DFT results

formula	system	functional	remark	Zn 1s binding energy shift in the initial-state approximation, relative to the Zn mean in the pristine film [eV]	initial-state Zn 1s core-level shift (CLS) from the same atom's binding energy in the pristine structure [eV]
amorphous InGaZnO4	Zn atom (bonded to 4 O; 3.05 Å from the defect) at interstitial H (charge +1; as a hydroxyl; nearest metals Ga at 2.4 Å, In at 2.6 Å, Ga at 2.8 Å, Ga at 2.9 Å and Zn at 3.0 Å)	r2SCAN	not checked against measurements; a learned potential made the glass; includes a lasting rearrangement of the glass; without the cell's charged background, about 0.2 eV higher per unit of positive charge; with the core hole its sign may differ	-0.45	0.07